Calculated properties

At the DFT-PBEsol level, rutile TiO2 with 1 Nd for Ti and 1 F for O in 8 formula units (lowest arrangement found, stress-free, space group P1, the ideal rutile cell's axes a ≤ b, single domain at 0 K and fixed strain) (remark: the same calculation in r2SCAN+rVV10 missed its lab check; the rutile cell is partly reconstructed; the cell is polar, so this may be a frozen ferroelectric's response; undoped rutile TiO2 comes out much too soft) shows a smallest eigenvalue of the static dielectric tensor of 14.1, a median eigenvalue of the static permittivity tensor εs of 46.8 and a largest principal static dielectric constant of 53.9.

According to r²SCAN+rVV10 with PBEsol's Born charges and ε∞, an anatase TiO2 supercell of 8 formula units with 2 Ti replaced by Bi and 1 O vacancy (most stable configuration found, cell and ions fully relaxed, P-1 symmetry, ideal anatase axes (a ≤ b), single-domain response at fixed strain, T = 0 K) (remark: this method missed its lab check; the anatase cell is probably only metastable) has a smallest eigenvalue of the static dielectric tensor of 19.9, a median eigenvalue of the static permittivity tensor εs of 24.2 and a largest principal static dielectric constant of 41.7.

According to r²SCAN+rVV10 with PBEsol's Born charges and ε∞, perovskite-type CaTiO3 in which yttrium replaces 1 of the calcium atoms and aluminum replaces 1 of the titanium atoms in 8 formula units (constant-strain, single-domain values at 0 K for one stress-free quasirandom P1 structure, pseudocubic axes ordered a ≤ b ≤ c) (remark: this method missed its lab check; the cell is polar, so this may be a frozen ferroelectric's response; r2SCAN+rVV10 overestimates undoped CaTiO3's permittivity) has a smallest eigenvalue of the static dielectric tensor of 95.4, a median eigenvalue of the static permittivity tensor εs of 118 and a largest principal static dielectric constant of 146.

According to DFT (LDA), a rutile cell of 8 TiO2 formula units with 2 Ti replaced with La and 1 O atom removed (most stable configuration considered, (001) epilayer with +2% biaxial strain, P1 symmetry, undistorted rutile axes ordered so that a ≤ b, one domain, fixed cell, 0 K) (remark: the same calculation in r2SCAN+rVV10 missed its lab check; the rutile cell is partly reconstructed; undoped rutile TiO2 comes out much too soft) has a smallest eigenvalue of the static dielectric tensor of 12.7, a median eigenvalue of the static permittivity tensor εs of 31.0 and a largest principal static dielectric constant of 39.5.

According to DFT (LDA), perovskite-phase SrTiO3 with Ba occupying 1 of the Sr sites in 4 formula units ((001) film at +2% biaxial strain, space group Pm, pseudocubic axes a ≤ b, single domain at 0 K and fixed strain) (remark: the same calculation in r2SCAN+rVV10 missed its lab check; functionals give different space groups; for one orientation of the dopants; the cell is polar, so this may be a frozen ferroelectric's response; omits the quantum motion that keeps real SrTiO3 non-polar) has a smallest eigenvalue of the static dielectric tensor of 43.6, a median eigenvalue of the static permittivity tensor εs of 86.9 and a largest principal static dielectric constant of 89.3.

At the r²SCAN+rVV10 with PBEsol's Born charges and ε∞ level, MgO in the rock-salt structure with Be occupying 1 of the 16 Mg sites in the cell ((111) film at +2% biaxial strain, space group Cm, pseudocubic axes a ≤ b ≤ c, single domain at 0 K and fixed strain) (remark: this method missed its lab check; r2SCAN+rVV10 misses the rise in permittivity seen in real (Be,Mg)O films) shows a smallest eigenvalue of the static dielectric tensor of 10.2, a median eigenvalue of the static permittivity tensor εs of 10.5 and a largest principal static dielectric constant of 10.7.

According to DFT-PBEsol, rutile TiO2 with 1 Ti replaced by Y and 1 interstitial hydrogen in a supercell of 8 formula units (stress-free P1 phase, most stable arrangement tested, ideal rutile frame with a ≤ b, single-domain state at fixed strain and 0 K) (remark: the same calculation in r2SCAN+rVV10 missed its lab check; the cell is polar, so this may be a frozen ferroelectric's response; undoped rutile TiO2 comes out much too soft) has a smallest eigenvalue of the static dielectric tensor of 27.9, a median eigenvalue of the static permittivity tensor εs of 74.1 and a largest principal static dielectric constant of 103.

According to r²SCAN+rVV10 with PBEsol's Born charges and ε∞, rutile-structured TiO2 with Ti-site co-substitution of 1 Y and 1 V per 8-f.u. supercell (lowest-energy config. found, zero-stress cell, s.g. Cm, ideal-rutile axes a ≤ b, monodomain, const. strain, 0 K) (remark: this method missed its lab check; functionals give different forms of the rutile cell; the cell is polar, so this may be a frozen ferroelectric's response; undoped rutile TiO2 comes out much too soft) has a smallest eigenvalue of the static dielectric tensor of 22.4, a median eigenvalue of the static permittivity tensor εs of 76.3 and a largest principal static dielectric constant of 89.2.

According to DFT (LDA), a perovskite superlattice with SrTiO3 and CaHfO3 layered parallel to the (001) plane (1 and 1 cation planes in turn, stress-free, space group Pc, pseudocubic axes a ≤ b, single domain at 0 K and fixed strain) (remark: the same calculation in r2SCAN+rVV10 missed its lab check; the cell is polar, so this may be a frozen ferroelectric's response; omits the quantum motion that keeps real SrTiO3 non-polar) has a smallest eigenvalue of the static dielectric tensor of 33.5, a median eigenvalue of the static permittivity tensor εs of 56.0 and a largest principal static dielectric constant of 73.1.

According to DFT (LDA), perovskite SrTiO3 ((001) film at +0.5% biaxial strain, space group Ima2, pseudocubic axes a ≤ b, single domain at 0 K and fixed strain) (remark: the same calculation in r2SCAN+rVV10 missed its lab check; a very soft mode makes the permittivity uncertain normal to the film; the cell is polar, so this may be a frozen ferroelectric's response; its symmetry isn't settled; omits the quantum motion that keeps real SrTiO3 non-polar) has a smallest eigenvalue of the static dielectric tensor of 319, a median eigenvalue of the static permittivity tensor εs of 335 and a lower bound on the highest principal static permittivity of 400.

At the DFT-PBEsol level, the perovskite phase of SrZrO3 (monodomain (001) epilayer at 0 K, +3% equibiaxial strain, Pnma, pseudocubic a ≤ b, fixed-strain boundary conditions) (remark: not checked against measurements) shows a smallest eigenvalue of the static dielectric tensor of 33.5, a median eigenvalue of the static permittivity tensor εs of 63.9 and a largest principal static dielectric constant of 108.

According to DFT-PBEsol, rutile TiO2 with 2 Al for Ti and 1 O vacancy in 16 formula units (lowest arrangement found, (101) film strained 50% of the way to the lattice of IrO2, space group P1, the ideal rutile cell's axes, single domain at 0 K and fixed strain) (remark: the same calculation in r2SCAN+rVV10 missed its lab check; the rutile cell can't hold a distortion that may lower it; functionals give different space groups; for one orientation of the dopants; the cell is polar, so this may be a frozen ferroelectric's response; undoped rutile TiO2 comes out much too soft) has a smallest eigenvalue of the static dielectric tensor of 69.9, a median eigenvalue of the static permittivity tensor εs of 144 and a largest principal static dielectric constant of 396.